PBEsol predicts that Al4P2AsSb(11-20) surface (space group No. 156) (film thickness 8.0 Å) has a specific surface energy of 0.6 J/m2.

r2SCAN predicts that the (100) surface of LiBaGaP2 (space group C2/m) (5.4 Å film) has a specific surface energy of 1.0 J/m2.

PBEsol gives HfRuGa(10-10) surface (space group No. 189) (film thickness 12.1 Å) a specific surface energy of 2.5 J/m2.

PBEsol predicts that the (100) surface of CaIrPtSi2 (space group P4/nmm) (6.1 Å film) has a specific surface energy of 1.6 J/m2.

PBEsol gives InAu3Sn(100) surface (space group No. 59) (film thickness 7.4 Å) a specific surface energy of 0.7 J/m2.

r2SCAN+rVV10 gives AlBN2(010) surface (space group No. 7) (film thickness 16.9 Å) (remark: doubtful: it includes the strain energy of another functional's geometry) a specific surface energy of 2.7 J/m2.

LDA predicts that the (100) surface of Al3PAs2 (space group Cmc21) (11.9 Å film) (remark: doubtful: it includes the strain energy of another functional's geometry) has a specific surface energy of 0.9 J/m2.

PBEsol gives Sr5O4(100) surface (space group No. 87) (film thickness 8.2 Å) a specific surface energy of 0.6 J/m2.

PET-OMat-S (machine-learned potential) gives the (110) surface of Ca3Mg2Ag (space group P4/mmm) (10.5 Å film) a specific surface energy of 0.5 J/m2.

PET-OMat-S (machine-learned potential) gives the (110) surface of Sc3BC3 (space group P4/mmm) (7.0 Å film) a specific surface energy of 1.1 J/m2.

PBEsol predicts that K4NaAt5(11-20) surface (space group No. 166) (film thickness 7.5 Å) has a specific surface energy of 0.2 J/m2.

GAM predicts that Pt8Ni(100) surface (space group No. 139) (film thickness 12.3 Å) (remark: doubtful: it includes the strain energy of another functional's geometry) has a specific surface energy of 1.8 J/m2.